DFT results

r2SCAN + SOC run on C13H14F2N6O2 in P-1 finished: valence spin splitting = 0.00 meV, valence spin splitting coefficient α = 0.00 eV Å, conduction spin splitting = 0.00 meV, conduction spin splitting coefficient α = 0.00 eV Å
r2SCAN + SOC run on palladium(IV) oxide in P63mc finished: valence spin splitting = 3 meV, conduction spin splitting = 2 meV